First-principles data

With DFT (LDA), we obtain for a sheet of monoclinic Pb$_4$SSe$_2$Te (#8) (2-layer) (remark: doubtful) an ionization potential of 4.63 eV.
Calculations on the (0 1 0) monoclinic MgSnO$_2$ surface (#11) (7.0 Å thick film) with AM05 yield an ionization potential of 4.33 eV.
With rev-vdW-DF2, we obtain for the (1 1 0) cubic ZrPtSi surface (#216) (10.7 Å thick film) an ionization potential of 4.08 eV.
With DFT-r2SCAN, we obtain for the (11$\bar{2}$0) facet of rhombohedral YAlO$_3$ (yttrium monoaluminate) (#167) (5.3 Å thick film) an ionization potential of 6.62 eV.
Measurements on CdTe (phase not stated) find an ionisation energy of 5.78 eV (p-type, quoted as hole affinity). Calculations on the (10-10) surface of wurtzite CdTe (P63mc) (16.2 Å film) with DFT (LDA) yield an ionization potential of 5.52 eV.
With DFT-PBEsol, we obtain for a sheet of MgSn$_3$O$_4$ (remark: doubtful) an ionization potential of 5.39 eV.
Calculations on the (0 1 0) monoclinic Ga$_3$Al$_2$As$_5$ surface (#8) (4.0 Å thick film) with HSE06@PBE yield an ionization potential of 5.78 eV.
With HSE06@PBE, we obtain for the (11$\bar{2}$0) rhombohedral CdZnSe$_2$ surface (#160) (8.1 Å thick film) an ionization potential of 6.28 eV.
Calculations on a sheet of AlGa$_3$Te$_2$SeS with DFT-PBEsol (remark: doubtful) yield an ionization potential of 4.89 eV.
With r2SCAN+D4, we obtain for the (010) surface of Be3ZnSTeSe2 (Cm) (11.4 Å film) an ionization potential of 6.10 eV.
Calculations on a sheet of monoclinic CaMg$_2$I$_6$ (#12) (2-layer) with PBE+D3(BJ) yield an ionization potential of 6.39 eV.
Experimentally, BaS (cubic, Fm-3m) has an ionisation energy of 4.9 eV (298 K, photoelectric threshold). With BLYP+D3(BJ), we obtain for the (1 1 0) rock salt barium monosulfide surface (#225) (9.1 Å thick film) an ionization potential of 3.17 eV.
With DFT (LDA), we obtain for the (1 0 0) β-GaAlO$_3$ surface (17.7 Å thick film) an ionization potential of 7.55 eV.
With rev-vdW-DF2, we obtain for a sheet of rhombohedral GeBi$_2$Te$_4$ (#166) (layer count 1) an ionization potential of 5.39 eV.
Calculations on a (10-10) film of InN (indium mononitride) (~12 Å thick, outermost In replaced by Sc) with DFT-PBE yield an ionization potential of 3.60 eV.
Calculations on the (11$\bar{2}$0) rhombohedral MgZnSe$_2$ surface (#160) (12.4 Å thick film) with DFT-PBE yield an ionization potential of 5.93 eV.